Calculated properties

Formula	Case	Method	Remark	Result
loss of one H atom from adsorbed CH3CH2I to the Ru(0001) surface, leaving CH2CH2I* and H*, at a C2H5 precoverage of 4.9 per nm²	1.02 nm² surface supercell	optB88-vdW//rev-vdW-DF2	not checked against measurements; an adsorbed state may be short-lived; the layer has a lower arrangement that the search missed; the search may have missed a lower arrangement of the layer	reaction energy relative to isolated adsorbed species, without coadsorbate interactions 0.54 eV
amorphous In-Ga-Zn oxide (In:Ga:Zn = 4:1:1)	random atom, defect-free	HSE06 ΔSCF on r2SCAN geometries	not checked against measurements; a learned potential made the glass	ΔEB(O 1s) averaged over the 3 sites with a first coordination shell of 2 In and 2 Zn, measured from the mean O value in the film without defects 0.07 eV; ΔEB(O 1s) relative to the O average in the defect-free film (mean of the 6 sites coordinated to 3 In) -0.39 eV; ΔEB(O 1s) averaged over the 4 sites with a first coordination shell of 3 In and 1 Ga, measured from the mean O value in the film without defects 0.39 eV; ΔEB(O 1s) averaged over the 12 sites with a first coordination shell of 3 In and 1 Zn, measured from the mean O value in the film without defects -0.12 eV; ΔEB(O 1s) relative to the O average in the defect-free film (mean of the 8 sites coordinated to 4 In) -0.09 eV; mean O 1s core-level binding-energy shift over the 3 sites bonded to 1 In, 1 Ga and 1 Zn (relative to the O mean in the defect-free film) 0.39 eV
amorphous 1:2:1 indium-gallium-zinc oxide	Zn atom (bonded to 4 O; 3.18 Å from the defect) at an O vacancy holding one H (charge -1; as H on metal; the missing O was bonded to 1 In, 1 Ga and 1 Zn; nearest metals In at 1.6 Å, Zn at 1.9 Å, Ga at 2.1 Å, Ga at 3.1 Å and Ga at 3.3 Å)	LAK on r2SCAN geometries	such values missed their lab check; a learned potential made the glass; it may ionize in a larger cell; metals trap two of the electrons, and in HSE06 such forms are almost never as stable as charge +1; includes a lasting rearrangement of the glass	⁶⁷Zn quadrupole coupling constant (C_Q) 51.7 MHz
bare α-Al2O3(1-102)	C atom (in C2H5S; bonded to 2 H, C and S) of reacted EtSH (split into C2H5S (on Al) and H (on O)), coverage 0.82 per nm²	r2SCAN ΔSCF on r2SCAN+rVV10 geometries	its lab check passed, but had no case like this; other products may be lower	binding energy Eb of the carbon 1s level with respect to the vacuum level of the surface without adsorbates (calibrated to one measured line) 290.30 eV
amorphous In-Ga oxide (In:Ga = 3:1)	In atom (bonded to 6 O; 3.96 Å from the defect) at interstitial H (charge +1; as a hydroxyl; nearest metals In at 2.5 Å, In at 2.7 Å, In at 2.9 Å, In at 3.0 Å and In at 3.1 Å)	HSE06 on r2SCAN geometries	such values missed their lab check, which had only other elements; a learned potential made the glass	¹¹⁵In quadrupolar coupling constant C_Q -149 MHz
the reaction SiHF2* → SiF2* + H* on Si-terminated Mo5Si3(110)	-	rev-vdW-DF2	this method missed its lab check	transition-state energy relative to the adsorbed reactant 0.81 eV
O vacancy with 2 N in place of 2 O beside it near the interface of Al2O3 on GaN(0001)	0.8 Å inside the a-Al2O3 layer, measured from interface 1 with the Ga-face (0001) of GaN	HISS	one site in one model; shallow levels aren't counted; involves a charge at which two N have bonded as N2 or its anion; the defect moves or rebonds away from this site; includes a wider rearrangement of the stack	thermodynamically stable charge state for EF at the GaN valence band maximum 4 e; charge state with the lowest formation energy for EF at the CBM of GaN 0.00 e
aqueous-phase reaction between HF2⁻ and SiH(OSiH3)2–OSiH3 (hydrogen silsesquioxane cluster model) that breaks the Si–O bond	associative attack at 1 molar etchant, with 3 more water molecules included explicitly	ωB97M-V/SMD//B3LYP-D4	this method missed its lab check; no saddle was found, so a constrained structure stands in for it	electronic energy of TS1 (Si–F bond formation) relative to the isolated reactants -30.8 kJ mol⁻¹